Within MACE-MPA-0 (machine-learned potential), Al$_{3}$ZnNiPtZr$_{3}$ (P-6) is found to have a lowest Γ-point phonon frequency excluding acoustic modes (imaginary reported as negative) of 101.7 cm-1.

Within GGA-PBEsol, AuCrZr$_{2}$ (P4/mmm) is found to have a lowest Γ-point phonon frequency excluding acoustic modes (imaginary reported as negative) of 101.7 cm-1.

InAl$_{3}$Y$_{2}$N$_{6}$ (P1) was studied in PET-OMAD-S (machine-learned potential), where its lowest Γ-point phonon frequency excluding acoustic modes (imaginary reported as negative) equals 95.19 cm-1.

SnTiSe$_{2}$Te$_{2}$ (P2/m) was studied in LDA, where its lowest Γ-point phonon frequency excluding acoustic modes (imaginary reported as negative) equals 47.38 cm-1.

Within PET-MAD-S 1.6 (machine-learned potential), ZrHf$_{4}$N$_{4}$ (I4/m) is found to have a lowest Γ-point phonon frequency excluding acoustic modes (imaginary reported as negative) of 122.5 cm-1.

Mg$_{3}$PN$_{3}$ (P6$_{3}$/mmc) was studied in r²SCAN, where its lowest Γ-point phonon frequency excluding acoustic modes (imaginary reported as negative) equals -478.7 cm-1.

Within Stillinger-Weber (force field), Cd5Zn2Se2Te5 (R3m) is found to have a lowest Γ-point phonon frequency excluding acoustic modes (imaginary reported as negative) of 23.77 cm-1.

Within GGA-PBEsol, TaWNb2Si4Sb4 (I4mm) is found to have a lowest Γ-point phonon frequency excluding acoustic modes (imaginary reported as negative) of 96.40 cm-1.

WYO$_{4}$ (I4$_{1}$/a) was studied in PET-MAD-S 1.6 (machine-learned potential), where its lowest Γ-point phonon frequency excluding acoustic modes (imaginary reported as negative) equals 78.47 cm-1.

CaCoNiSi2 (I-4m2) was studied in GGA-PBEsol, where its lowest Γ-point phonon frequency excluding acoustic modes (imaginary reported as negative) equals 195.3 cm-1.

CAtN (R3m) was studied in PET-MAD-S 1.6+D3(BJ) (machine-learned potential), where its lowest Γ-point phonon frequency excluding acoustic modes (imaginary reported as negative) equals 170.2 cm-1.

NiV (Pmma) was studied in MEAM (force field), where its lowest Γ-point phonon frequency excluding acoustic modes (imaginary reported as negative) equals -130.2 cm-1.